Simulation summary

Calculations on Im-3m W(110) on Pnma CaSnO3(100) with r²SCAN+rVV10 with HSE06 band edges (remark: this method failed a lab check: a barrier's change between two metals on one substrate) yield an electron barrier of 0.0570 eV and a hole barrier of 4.15 eV.

Calculations on a film of rhombohedral copper aluminum oxide (011̄2) on hexagonal tungsten diselenide (0001) with r²SCAN+rVV10 yield a work of separation of 0.453 J/m², a shortest distance across of 3.04 Å and an interface dipole of 0.0866 eV.

With r²SCAN+rVV10 with HSE06 band edges, we obtain for monoclinic yttrium orthosilicate (101̄)/tetragonal InGaSb₂ (100) [zincblende (110)], fit 2 a valence offset (film less substrate) of -3.46 eV and a conduction offset (film less substrate) of 2.99 eV.

Calculations on Fm-3m CeO2(111) on R3m MoS2(0001) with r²SCAN+rVV10 with HSE06 band edges yield a valence offset (film less substrate) of -1.79 eV and a conduction offset (film less substrate) of 0.277 eV.

With r²SCAN+rVV10, we obtain for the N-ended tungsten carbide-structured tantalum nitride (0001)/gallium (010) interface a work of separation of 2.85 J/m², a contact angle of 0 degrees and a spacing of 1.48 Å.

With r²SCAN+rVV10, we obtain for a film of hexagonal Nb₂AlC (0001) on cubic titanium nitride (100), fit 2 a work of separation of 2.76 J/m², a shortest distance across of 2.24 Å and a contact potential of 2.02 eV.

With r²SCAN+rVV10, we obtain for a film of spinel magnesium orthogermanate (110) on tetragonal barium titanate (110) a work of separation of 2.95 J/m², a shortest distance across of 1.77 Å and an interface dipole of 0.581 eV.

Calculations on cubic strontium chloride (111)/orthorhombic disilicon dinitride oxide (100), fit 3 with r²SCAN+rVV10 with HSE06 band edges yield a valence offset (film less substrate) of -0.0866 eV and a conduction offset (film less substrate) of -0.0901 eV.

Calculations on a film of cubic LaMg (100) on trigonal barium antimonate (101̄1) with r²SCAN+rVV10 (remark: this method failed a lab check: work of separation) yield a work of separation of 4.65 J/m².

With r²SCAN+rVV10, we obtain for F-43m CdSe(110) on P42/nmc HfO2(100) a work of separation of 0.726 J/m², a shortest distance across of 2.16 Å and an interface dipole of 0.936 eV.

With r2SCAN, we obtain for tantalum carbide on an indium phosphide (110) substrate an interface energy of 0.932 J/m².

Calculations on bismuth tantalum oxide (Bi₄Ta₂O₁₁) in P1̄ with r2SCAN yield a volume of 14.6 Å³/atom.